Simulation summary

- YScInN3 (P3m1): DFT-PBE electron effective mass 0.48 mₑ
- Hf8O13 (R-3), +1.6% biaxial strain in the (10-10) plane, other dimensions held: DFT-PBE electron effective mass 0.48 mₑ
- PbTi2SiO8 (P3m1): rVV10 electron effective mass 0.78 mₑ
- AgFeHf2O6 (R3): DFT-PBE (remark: doubtful) electron effective mass 3.60 mₑ
- thortveitite-type Mg2As2O7, uniaxial strain ∥ [100]: +1%: DFT (r2SCAN) electron effective mass 0.42 mₑ
- B3PAsSb (P3m1): DFT-PBE electron effective mass 0.33 mₑ
- SrPbTi2O6 (P4/mmm), -3% uniaxial strain along [001], other dimensions held: DFT-PBE electron effective mass 0.65 mₑ
- K2Cu2SeTe (P4mm): DFT-PBEsol electron effective mass 0.11 mₑ